Simulation summary

Q: What does DFT (PBEsol) give for Ru₃₅Mo₆₅ with an amorphous structure (melt-quench model) (remark: not fully relaxed; a learned potential made the glass)?
A: The minimum Ru–Ru interatomic distance is 2.42 Å, the d_min(Ru–Mo) is 2.35 Å and the minimum Mo–Mo interatomic distance is 2.42 Å.